Simulation summary

Q: What does DFT (r2SCAN) give for SrPdSn2 (Pnma) (remark: doubtful)?
A: The density of states within about 0.4 eV of the Fermi energy is 0.372 states/eV per atom.

Task: estimate the PET-OMat-S (machine-learned potential) result for stannite-type Cu2HgGeS4.
Answer: ΔEf -0.3 eV atom⁻¹

Q: What does SevenNet-l3i5 (machine-learned potential) give for Ti2FeAuCo2Al2 (P-4m2) (remark: not the ground state; doubtful: it relaxed to a cell whose proportions differ from the given one's by over 8%)?
A: The single-crystal elastic constant C44 is 64.84 GPa, the isotropic Poisson ratio (VRH) is 0.359, the polycrystalline longitudinal sound velocity is 5.053 km s⁻¹, the transverse elastic wave velocity in the polycrystal is 2.371 km s⁻¹ and the θD from the mean sound velocity is 335.2 K.

Task: estimate the SevenNet-l3i5 (machine-learned potential) result for Sr2Co4CuSb3 (P-4m2).
Answer: average volume per atom 20 Å3/atom